## amorphous In-Zn oxide (In:Zn = 1:2), O atom (bonded to 1 In and 3 Zn at 1.93 to 2.14 Å), defect-free, quenched sample 1
r2SCAN with semicore states results
remark: such values missed their lab check; a learned potential made the glass
quadrupole coupling C_Q of ¹⁷O: -4.25 MHz

## Ga₂O₃ in the amorphous phase, O atom (bonded to 3 Ga; 3.54 Å from the defect) at interstitial H (charge -1; as H on metal; nearest metals Ga at 1.6 Å, Ga at 1.7 Å, Ga at 2.5 Å, Ga at 2.6 Å and Ga at 3.2 Å)
LAK on r2SCAN geometries results
remark: such values missed their lab check; a learned potential made the glass; usually not the lowest form at this charge
quadrupole coupling C_Q of ¹⁷O: 4.98 MHz

## non-crystalline In–Ga–Zn oxide with [In]:[Ga]:[Zn] = 2:1:1, O atom (bonded to 3 In; 1.53 Å from the defect) at interstitial H (charge +1; as a hydroxyl; nearest metals Zn at 2.4 Å, Ga at 2.5 Å, In at 2.6 Å, In at 2.7 Å and In at 2.7 Å)
HSE06 on r2SCAN geometries results
remark: such values missed their lab check; a learned potential made the glass
quadrupole coupling C_Q of ¹⁷O: 3.76 MHz

## InGaZnO₄ in the amorphous phase, O atom (bonded to 1 In, 1 Ga and 2 Zn at 1.85 to 2.22 Å), undefected host, quenched structure no. 6
r2SCAN with semicore states results
remark: such values missed their lab check; a learned potential made the glass
quadrupole coupling C_Q of ¹⁷O: 2.72 MHz